Formula & Space group & System & Method & Remark & Result \\
\hline
Co$_{2}$Al$_{3}$ & R$\bar{3}$m & - & LAK & doubtful: it includes the strain energy of another functional's geometry & formation energy -0.09 eV/atom \\
TaNbMn$_{2}$Ru$_{4}$ & R$\bar{3}$m & -2% biaxial strain parallel to (0001) & DFT (PBE) & - & strain normal to the (0001) plane 1.639 % \\
TiCo & Pm$\bar{3}$m & - & DFT (PBEsol) & - & volume 12.6 Å³/atom \\
Ge$_{3}$Si$_{5}$C$_{4}$ & P3m1 & under 3 GPa & DFT (PBE) & doubtful: the k-mesh, or the interpolation on it, may be too coarse & lattice constant a 3.396 Å; lattice constant c 17.42 Å; density 3.878 g/cm³; mean distance to the nearest neighbour 1.997 Å; shortest distance from Si to its first shell of neighbours 1.871 Å; longest distance from Si to its first shell of neighbours 2.348 Å \\
Fe$_{6}$Co$_{2}$PtNi$_{3}$ & Pm & - & SevenNet-0 (machine-learned potential) & - & lowest optical phonon at the zone centre (negative if imaginary) 93.98 cm⁻¹ \\
SnPb$_{5}$C$_{4}$Ge$_{2}$ & P3m1 & under 2 GPa & DFT (PBE) & - & density of states within about 0.4 eV of the Fermi level 0.239 states/eV per atom \\
Hf$_{2}$ZrTi$_{2}$N$_{5}$ & Imm2 & - & DFT (PBE) & doubtful: it includes the strain energy of another functional's geometry & formation energy -1.66 eV/atom \\
Ag2TaNbO6 & R-3 & - & MACE-MPA-0+D3(BJ) (machine-learned potential) & - & volume 12.3 Å³/atom \\
Co & Fm$\bar{3}$m & AFM, alternating (111) planes & r2SCAN meta-GGA & doubtful: it includes the strain energy of another functional's geometry & energy relative to the ferromagnetic start 391.3 meV per Co atom \\
HfZrGe$_{2}$O$_{8}$ & I$\bar{4}$ & +2% biaxial strain parallel to (100) & HSE06@PBE & - & calculated smallest direct gap 5.760 eV \\
Ca$_{3}$ZnF$_{8}$ & Cmmm & -2.4% biaxial strain parallel to (100) & PBE+U & doubtful: it includes the strain energy of another functional's geometry & energy relative to the unstrained cell 17.71 meV/atom \\
Li$_{2}$FeCoP$_{2}$ & P$\bar{4}$m2 & +1% biaxial strain parallel to (001) & r²SCAN+rVV10 & doubtful: the average over energy may be far from the value at the Fermi level itself, and can even change the other way & density of states within about 0.2 eV of the Fermi level 0.217 states/eV per atom \\